Crystal & System & Method & Remark & Result \\
\hline
amorphous In-Ga oxide (In:Ga = 1:5) & Ga atom (bonded to 5 O at 1.89 to 2.29 Å), defect-free, quenched sample 8 & DFT-r2SCAN & such values missed their lab check; a learned potential made the glass & ⁷¹Ga quadrupolar coupling constant C_Q -14.5 MHz; η$_{Q}$ 0.31 \\
amorphous GaZnO_x (Ga/Zn = 5/1) & Ga atom (bonded to 4 O; 2.68 Å from the defect) at an O vacancy with two H 2.7 and 4.2 Å away (charge +2; as one H on metal and a hydroxyl; the missing O was bonded to 3 Ga; the metals nearest to the vacant site are Ga at 2.0 Å, Ga at 2.1 Å, Ga at 2.4 Å, Ga at 2.8 Å and Ga at 3.4 Å) & HSE06 on r²SCAN geometries & such values missed their lab check; a learned potential made the glass & ⁷¹Ga quadrupolar coupling constant C_Q 16.6 MHz \\